Nb3VAs4Te4 (C2), 6 GPa; DFT-PBEsol; D(E) averaged from about 0.4 eV below to about 0.4 eV above EF 0.732 states/eV per atom; largest on-site spin moment 0.000 μB
In3AlP2Bi2 (P1); PBEsol+D3(BJ); D(E) averaged from about 0.4 eV below to about 0.4 eV above EF 0.108 states/eV per atom
InGa6As5Bi2 (Imm2), +1.5% biaxial strain in the (001) plane; DFT-r2SCAN; D(E) averaged from about 0.4 eV below to about 0.4 eV above EF 0.058 states/eV per atom; total energy per atom referenced to zero strain 3.159 meV per atom; average in-plane stress (σxx + σyy)/2 (tensile > 0) 1.338 GPa
Ti3VC2P2 (P-3m1), ε_[0001] = +2.4%, uniaxial; DFT-HSE06; D(E) averaged from about 0.4 eV below to about 0.4 eV above EF 0.342 states/eV per atom; total energy per atom referenced to zero strain 6.928 meV per atom; uniaxial stress (tension positive) 7.399 GPa
Y6Si2PTe3 (C2/m), +3% biaxial strain in the (001) plane; DFT-r2SCAN; D(E) averaged from about 0.4 eV below to about 0.4 eV above EF 0.240 states/eV per atom; total energy per atom referenced to zero strain 18.58 meV per atom; average in-plane stress (σxx + σyy)/2 (tensile > 0) 3.543 GPa
Ge5Te6 (R-3m), -1% (0001) biaxial strain; rev-vdW-DF2; D(E) averaged from about 0.4 eV below to about 0.4 eV above EF 0.501 states/eV per atom; total energy per atom referenced to zero strain 1.015 meV per atom; average in-plane stress (σxx + σyy)/2 (tensile > 0) -0.731 GPa
ScNb2O6 (P2_1); DFT-PBEsol; D(E) averaged from about 0.4 eV below to about 0.4 eV above EF 0.394 states/eV per atom
AgZn5 (I4/mcm); DFT-HSE06; D(E) averaged from about 0.4 eV below to about 0.4 eV above EF 0.243 states/eV per atom
Ti6Nb3FeRu2 (Cmmm); DFT-PBEsol; D(E) averaged from about 0.4 eV below to about 0.4 eV above EF 0.866 states/eV per atom
WPt3S8 (C2/m); SOGGA; D(E) averaged from about 0.4 eV below to about 0.4 eV above EF 0.261 states/eV per atom
PdGe2 (Cmce); DFT-PBEsol; D(E) averaged from about 0.4 eV below to about 0.4 eV above EF 0.347 states/eV per atom
CrPt5 (Pm), -1.2% uniaxial strain along [010]; DFT-HSE06; D(E) averaged from about 0.4 eV below to about 0.4 eV above EF 0.607 states/eV per atom; largest on-site spin moment 3.469 μB; total energy per atom referenced to zero strain 2.490 meV per atom; uniaxial stress (tension positive) -4.198 GPa
LaCoGe (P4/nmm), AFM, alternating (110) planes; DFT-PBEsol; D(E) averaged from about 0.4 eV below to about 0.4 eV above EF 0.814 states/eV per atom; largest on-site spin moment 0.416 μB; energy relative to the ferromagnetically initialized state 10.84 meV per Co atom
TaIr3O8 (R-3); DFT-r2SCAN; D(E) averaged from about 0.4 eV below to about 0.4 eV above EF 0.398 states/eV per atom; Hill-averaged shear modulus GH 136.0 GPa; Young's modulus (Voigt–Reuss–Hill average) 356.7 GPa; C11 510.8 GPa; C12 189.8 GPa; C13 254.5 GPa
Sr2W3O8 (C2/m); MS-PBEl; D(E) averaged from about 0.4 eV below to about 0.4 eV above EF 0.134 states/eV per atom
WTiMo2S8 (Imm2); SG4; D(E) averaged from about 0.4 eV below to about 0.4 eV above EF 0.291 states/eV per atom
Cu6Hf2ZrAs6 (P-31m); DFT-PBEsol; D(E) averaged from about 0.4 eV below to about 0.4 eV above EF 0.205 states/eV per atom
γ-brass Au9In4, +1.5% (001) biaxial strain; BEEF-vdW; D(E) averaged from about 0.4 eV below to about 0.4 eV above EF 0.282 states/eV per atom; total energy per atom referenced to zero strain 2.880 meV per atom; average in-plane stress (σxx + σyy)/2 (tensile > 0) 1.302 GPa
Fe2Co4AlSi (P4/nmm); DFT-PBEsol; D(E) averaged from about 0.4 eV below to about 0.4 eV above EF 0.852 states/eV per atom; near-EF spin polarization -54.90 %; largest on-site spin moment 2.737 μB
AuGa2 (Cmce); DFT-r2SCAN; D(E) averaged from about 0.4 eV below to about 0.4 eV above EF 0.301 states/eV per atom
Ni3PdPt4Sn4 (Cm); SOGGA; D(E) averaged from about 0.4 eV below to about 0.4 eV above EF 0.490 states/eV per atom
Cr3Hf2Ta3C8 (P2/m); vdW-DF2; D(E) averaged from about 0.4 eV below to about 0.4 eV above EF 0.486 states/eV per atom; near-EF spin polarization 30.22 %; largest on-site spin moment 1.824 μB
NiCo5Ge3 (P63/mcm); DFT-r2SCAN; D(E) averaged from about 0.4 eV below to about 0.4 eV above EF 0.761 states/eV per atom; near-EF spin polarization -10.68 %; largest on-site spin moment 1.394 μB
FePt4PdAs (P4/mmm); DFT (LDA); D(E) averaged from about 0.4 eV below to about 0.4 eV above EF 0.582 states/eV per atom; largest on-site spin moment 3.361 μB